Simulation summary

At the DD-RSH-CAM level, the point defect Li$_\text{Hf}$ in monoclinic hafnium(IV) oxide shows a minimum Li–O interatomic distance in charge state +1 of 1.89 Å, a magnitude of the Li displacement from its lattice site for defect charge +1 of 0.79 Å, a minimum Li–O interatomic distance in charge state 0 of 1.89 Å, a magnitude of the Li displacement from its lattice site for defect charge 0 of 0.59 Å, a minimum Li–O interatomic distance in charge state -1 of 1.92 Å and a magnitude of the Li displacement from its lattice site for defect charge -1 of 0.37 Å. At the HSE level, the point defect Li$_\text{Si}$ in α-quartz silicon(IV) oxide (P3$_{2}$21) (remark: this charge state isn't settled) shows a minimum Li–O interatomic distance in charge state +3 of 1.96 Å, a magnitude of the Li displacement from its lattice site for defect charge +3 of 2.40 Å, a minimum Li–O interatomic distance in charge state +2 of 1.76 Å, a magnitude of the Li displacement from its lattice site for defect charge +2 of 2.09 Å, a minimum Li–O interatomic distance in charge state 0 of 1.80 Å and a magnitude of the Li displacement from its lattice site for defect charge 0 of 1.52 Å. At the DD-RSH-CAM level, the point defect Li$_\text{Ta}$ in B-ditantalum pentoxide (remark: this charge state isn't settled) shows a minimum Li–O interatomic distance in charge state +2 of 1.86 Å, a magnitude of the Li displacement from its lattice site for defect charge +2 of 0.62 Å, a minimum Li–O interatomic distance in charge state +1 of 1.82 Å, a magnitude of the Li displacement from its lattice site for defect charge +1 of 0.70 Å, a minimum Li–O interatomic distance in charge state 0 of 1.82 Å and a magnitude of the Li displacement from its lattice site for defect charge 0 of 0.70 Å. According to r²SCAN, the point defect Li$_\text{i}$ in monoclinic zirconium(IV) oxide (remark: this charge state isn't settled) has a minimum Li–O interatomic distance in charge state 0 of 1.81 Å and a minimum Li–O interatomic distance in charge state -1 of 1.83 Å. According to HSE, the point defect Li$_\text{Y}$ in cubic yttrium sesquioxide (Wyckoff 8a site, 6-fold coordinated by O, mean neighbour distance 2.28 Å) (remark: this charge state isn't settled) has a minimum Li–O interatomic distance in charge state 0 of 2.02 Å and a magnitude of the Li displacement from its lattice site for defect charge 0 of 0.38 Å. According to r²SCAN, the point defect Li$_\text{Zn}$ in IGZO (ZnInGaO$_{4}$) (R3m) (remark: this charge state isn't settled) has a minimum Li–O interatomic distance in charge state +2 of 1.89 Å, a magnitude of the Li displacement from its lattice site for defect charge +2 of 0.47 Å, a minimum Li–O interatomic distance in charge state 0 of 1.93 Å and a magnitude of the Li displacement from its lattice site for defect charge 0 of 0.22 Å. At the HSE level, interstitial Li in HfZrO4 (P-1) (an ordered alloy) (remark: this charge state isn't settled) shows a minimum Li–O interatomic distance in charge state -1 of 1.83 Å. According to DD-RSH-CAM, the point defect Li$_\text{i}$ in rutile titanium(IV) oxide has a minimum Li–O interatomic distance in charge state +1 of 1.77 Å and a minimum Li–O interatomic distance in charge state 0 of 1.76 Å.